Simulation summary

formula  case  method  remark  ⁷¹Ga C_Q [MHz]
a-InGaZnO4 obtained at a quenching rate of 3 K ps⁻¹  Ga atom (bonded to 4 O; 3.85 Å from the defect) at interstitial H (charge -1; as H on metal; nearest metals Zn at 1.8 Å, Zn at 2.0 Å, Ga at 2.0 Å, Ga at 2.8 Å and Zn at 3.1 Å)  HSE06 on r2SCAN geometries  such values missed their lab check; a learned potential made the glass; usually not the lowest form at this charge  12.6